First-principles data

When one HCl molecule in GeS2 with an amorphous structure (at the limiting aperture of a single model cell, centered 2.34 Å from the closest atom of the undeformed glass, with a nearest contact of 2.69 Å from diffusant H to network S) is calculated with transition-state theory on r2SCAN+rVV10 (remark: not checked against measurements; a learned potential made the glass; may hold only below about 10^4 Pa; for the intact gas, which may also react with the glass; the top is approximate, as no saddle converged; uncertain by an order of magnitude or more; a real film may be far more permeable), the log10 of the permeability in mol/(m s Pa) (that cell's, dilute gas, 25 °C) is -22.3.

When one NO molecule in As2Se3 with an amorphous structure (at the limiting aperture of a single model cell, centered 2.4 Å from the closest atom of the undeformed glass, with a nearest contact of 2.61 Å from diffusant N to network Se) is calculated with transition-state theory on r2SCAN+rVV10 (remark: not checked against measurements; a learned potential made the glass; the search can miss sites where the gas takes an electron or reacts; uncertain by an order of magnitude or more; a real film may be far more permeable), the log10 of the permeability in mol/(m s Pa) (that cell's, dilute gas, 25 °C) is -23.7, the log10 of the permeability in mol/(m s Pa) (that cell's, dilute gas, 200 °C) is -20.7 and the log10 of the permeability in mol/(m s Pa) (that cell's, dilute gas, 400 °C) is -19.1.

We ran transition-state theory on r2SCAN+rVV10 on one N2 molecule in GeSe with an amorphous structure (at one cell's bottleneck, in a ring of 8 Ge and 5 Se atoms, centred 2.01 Å from the nearest atom of the undisturbed glass, closest contact N to Se 2.78 Å) (remark: not checked against measurements; a learned potential made the glass; the barrier is only a lower bound for its path; a lower path may be missing; the top is approximate, as no saddle converged; uncertain by an order of magnitude or more; a real film may be far more permeable) and found that its log10 of the permeability in mol/(m s Pa) (that cell's, dilute gas, 25 °C) is -40.8, its log10 of the permeability in mol/(m s Pa) (that cell's, dilute gas, 200 °C) is -31.3 and its log10 of the permeability in mol/(m s Pa) (that cell's, dilute gas, 400 °C) is -26.4.

We ran transition-state theory on r2SCAN+rVV10 on one He atom in Hf2Si2O5N2 with an amorphous structure (at one cell's bottleneck, in a ring of 3 Hf, 2 Si, 2 N and 3 O atoms, centred 1.93 Å from the nearest atom of the undisturbed glass, closest contact He to O 2.08 Å) (remark: not checked against measurements; a learned potential made the glass; uncertain by an order of magnitude or more; a real film may be far more permeable) and found that its log10 of the permeability in mol/(m s Pa) (that cell's, dilute gas, 25 °C) is -28.4, its log10 of the permeability in mol/(m s Pa) (that cell's, dilute gas, 200 °C) is -22.8, its log10 of the permeability in mol/(m s Pa) (that cell's, dilute gas, 400 °C) is -20.0 and its log10 of the permeability in mol/(m s Pa) (that cell's, dilute gas, 900 °C) is -17.2.

We ran transition-state theory on r2SCAN+rVV10 on one Ne atom in LaAlO3 with an amorphous structure (at one cell's bottleneck, in a ring of 2 Al, 2 La and 4 O atoms, centred 1.15 Å from the nearest atom of the undisturbed glass, closest contact Ne to O 2.33 Å) (remark: not checked against measurements; a learned potential made the glass; bonds of the glass change; the top is approximate, as no saddle converged; uncertain by an order of magnitude or more; a real film may be far more permeable) and found that its log10 of the permeability in mol/(m s Pa) (that cell's, dilute gas, 25 °C) is -44.9, its log10 of the permeability in mol/(m s Pa) (that cell's, dilute gas, 200 °C) is -33.5 and its log10 of the permeability in mol/(m s Pa) (that cell's, dilute gas, 400 °C) is -27.7.

When one Ar atom in La2Si2O7 with an amorphous structure (at one cell's bottleneck, in a ring of 2 La, 2 Si and 4 O atoms, centred 1.89 Å from the nearest atom of the undisturbed glass, closest contact Ar to O 2.49 Å) is calculated with transition-state theory on r2SCAN+rVV10 (remark: not checked against measurements; a learned potential made the glass; bonds of the glass change; uncertain by an order of magnitude or more; a real film may be far more permeable), the log10 of the permeability in mol/(m s Pa) (that cell's, dilute gas, 25 °C) is -62.6, the log10 of the permeability in mol/(m s Pa) (that cell's, dilute gas, 200 °C) is -44.8, the log10 of the permeability in mol/(m s Pa) (that cell's, dilute gas, 400 °C) is -35.8 and the log10 of the permeability in mol/(m s Pa) (that cell's, dilute gas, 900 °C) is -26.7.

We ran transition-state theory on r2SCAN+rVV10 on one H2O molecule in TiSi2O6 with an amorphous structure (at one cell's bottleneck, in a ring of 4 Ti, 6 Si and 10 O atoms, centred 2.05 Å from the nearest atom of the undisturbed glass, closest contact H to O 1.82 Å) (remark: not checked against measurements; a learned potential made the glass; may hold only below about 10^-4 Pa; a lower path may be missing; uncertain by an order of magnitude or more; a real film may be far more permeable) and found that its log10 of the permeability in mol/(m s Pa) (that cell's, dilute gas, 25 °C) is -18.1.

We ran transition-state theory on r2SCAN+rVV10 on one Ar atom in SiOₓ glass (x = 1.5, simulated as Si44O66) (at one cell's bottleneck, in a ring of 7 Si and 5 O atoms, centred 1.96 Å from the nearest atom of the undisturbed glass, closest contact Ar to O 2.54 Å) (remark: not checked against measurements; the glass is a bond-switching model; uncertain by an order of magnitude or more; a real film may be far more permeable) and found that its log10 of the permeability in mol/(m s Pa) (that cell's, dilute gas, 25 °C) is -41.9, its log10 of the permeability in mol/(m s Pa) (that cell's, dilute gas, 200 °C) is -31.7, its log10 of the permeability in mol/(m s Pa) (that cell's, dilute gas, 400 °C) is -26.5 and its log10 of the permeability in mol/(m s Pa) (that cell's, dilute gas, 900 °C) is -21.2.

When one He atom in borosilicate glass (BSG) with 4 B atoms per 15 Si atoms (Si30B8O72 cell) is calculated with transition-state theory on r2SCAN on r2SCAN+rVV10 geometries (remark: not checked against measurements; the glass is a bond-switching model; uncertain by an order of magnitude or more; a real film may be far more permeable), the log10 of the permeability in mol/(m s Pa) (dilute gas, 25 °C, median over 5 cells) is -17.5, the log10 of the permeability in mol/(m s Pa) (dilute gas, 200 °C, median over 5 cells) is -15.8, the log10 of the permeability in mol/(m s Pa) (dilute gas, 400 °C, median over 5 cells) is -14.9 and the log10 of the permeability in mol/(m s Pa) (dilute gas, 900 °C, median over 5 cells) is -14.0.

We ran transition-state theory on rev-vdW-DF2 on r2SCAN+rVV10 geometries on one HF molecule in amorphous SiOₓ with x = 1.75 (modelled as Si40O70) (remark: not checked against measurements; the glass is a bond-switching model; may hold only below about 10^3 Pa; uncertain by an order of magnitude or more; a real film may be far more permeable; in some cells one of the path's saddles is unconfirmed, so the barrier may be too low) and found that its log10 of the permeability in mol/(m s Pa) (dilute gas, 25 °C, median over 5 cells) is -20.5.